DFT results

formula  symmetry  system  method  remark  result
Si  Fd$\bar{3}$m  cleavage along a (111) plane doped with Pb at Si sites, Γ_Pb = 1.95 nm⁻² (1 per 4 primitive 2D cells), cell charge q = 0, cleaved between atomic planes spaced by 2.36 Å  PBEsol on rescaled r2SCAN geometries  not checked against measurements  change in rigid work of separation per Pb atom relative to the pure crystal -0.72 eV; σ$_{max}$ of the rigid traction–separation curve (estimated at the r²SCAN peak position) 19.9 GPa; relative change in cohesive strength vs. the pure crystal (estimated at the r2SCAN peak-stress separation) -6.8 %
Cu  Fm$\bar{3}$m  cleavage along a (111) plane doped with Pb at Cu sites, Γ_Pb = 4.52 nm⁻² (1 per 4 primitive 2D cells), cell charge q = 0, cleaved between atomic planes spaced by 2.06 Å  r2SCAN  not checked against measurements  change in rigid work of separation per Pb atom relative to the pure crystal -1.59 eV; ideal cleavage strength (rigid separation) 14.2 GPa; relative change in peak traction with respect to the pure crystal -36.0 %